First-principles data

| crystal | case | method | remark | result |
|---|---|---|---|---|
| Ge-substituted Al dangling bond (three N back-bonds) near the Si3N4/polar Al0.25Ga0.75N interface | 0.7 Å into the Al0.25Ga0.75N from interface 1, the metal face, (0001), of Al0.25Ga0.75N against Si3N4 | HSE | one site in one model; one charge is only metastable; this method missed its lab check | transition level above valence band of Al0.25Ga0.75N (0/-1) 4.37 eV; transition level above valence band of Al0.25Ga0.75N (-1/-2) 4.55 eV |
| S atom taking the place of an N dangling-bond atom backed by two Al and one Ga, near the interface of SiO2 deposited on polar-face Al0.25Ga0.75N | 1.0 Å into the Al0.25Ga0.75N from interface 2, the N face, (000-1), of Al0.25Ga0.75N against SiO2 | HISS | one site in one model; the same calculation in HSE06 missed its lab check | transition level above valence band of Al0.25Ga0.75N (+1/0) 0.24 eV |
| O vacancy with added NH near the interface of Al2O3 on Al0.25Ga0.75N(0001) | 0.8 Å into the amorphous Al2O3 from interface 1, the Ga face, (0001), of Al0.25Ga0.75N against Al2O3 | r²SCAN | one site in one model; a metastable level in HSE06; the glass itself may hold the carrier; the same calculation in HSE06 missed its lab check | transition level above valence band of Al0.25Ga0.75N (+2/+1) 0.10 eV |